Calculated properties

Calculations on simple cubic Bi [Pm-3m] with DFT-PBE yield a density of states within about 0.2 eV of the Fermi energy of 0.566 states/eV per atom and a mean magnitude of the group velocity on the Fermi surface of 16.38 10⁵ m/s.
With PET-OMat-S (machine-learned potential), we obtain for antifluorite Na2S [Fm-3m] a Hill-averaged shear modulus G$_H$ of 14.43 GPa, a Young's modulus (Voigt–Reuss–Hill average) of 37.30 GPa, an elastic tensor component C$_{11}$ of 50.56 GPa, an elastic tensor component C$_{12}$ of 19.65 GPa and an elastic tensor component C$_{44}$ of 13.78 GPa. As measured, Na2S (Fm-3m) has a C11 of 81.4 GPa (antifluorite), a C12 of 33.4 GPa (antifluorite) and a C44 of 21.3 GPa (antifluorite).